Calculated properties

MgCdHg4P4 (C2/m)
functional: MACE-MPA-0 (machine-learned potential)
formation energy per atom: 0.13 eV/atom

rhombohedral Al3CoTi2 (#166)
functional: SevenNet-l3i5 (machine-learned potential)
formation energy per atom: -0.47 eV/atom

Cs3Bi (P63/mmc)
functional: r2SCAN
formation energy per atom: -0.49 eV/atom

YAl (Cmcm)
functional: HSE06
remark: doubtful: it relaxed to a cell whose proportions differ from the given one's by over 8%
formation energy per atom: -0.50 eV/atom

LiSc2CSn (P4/mmm)
functional: r2SCAN
formation energy per atom: -0.59 eV/atom

rhombohedral Fe2CoIrSc4 (#166)
functional: PBEsol
formation energy per atom: -0.36 eV/atom

hexagonal Ga2MgSiO6 (#187)
functional: r²SCAN+D3(BJ)
formation energy per atom: -2.28 eV/atom

monoclinic Ti5VC6 (#12)
functional: LDA
remark: doubtful: it includes the strain energy of another functional's geometry
formation energy per atom: -0.92 eV/atom

trigonal GaFe2 (#164)
functional: revTPSS
remark: doubtful: it includes the strain energy of another functional's geometry
formation energy per atom: -0.17 eV/atom

orthorhombic ZnRu3 (#44)
functional: rMS-RPBEl
remark: doubtful: it includes the strain energy of another functional's geometry
formation energy per atom: 0.15 eV/atom

hexagonal Ru3Re (#194)
functional: r2SCAN
formation energy per atom: -0.09 eV/atom

BaSr5O6 (C2/m)
functional: PBEsol
formation energy per atom: -2.79 eV/atom

SnGaF5 (C2/c)
functional: r2SCAN
remark: doubtful: it includes the strain energy of another functional's geometry
formation energy per atom: -2.66 eV/atom

rhombohedral MoVTi3N5 (#160)
functional: HSE06
formation energy per atom: -1.33 eV/atom

monoclinic Sn3O4 (#14)
functional: r2SCAN
remark: doubtful: it includes the strain energy of another functional's geometry
formation energy per atom: -1.59 eV/atom

tetragonal CuRuW (#107)
functional: PBEsol
formation energy per atom: 0.19 eV/atom